First-principles data

BaFIrSn (P4/nmm) by r²SCAN -> bulk modulus 62 GPa
CrB-type ScSi by GGA-PBE -> bulk modulus 102 GPa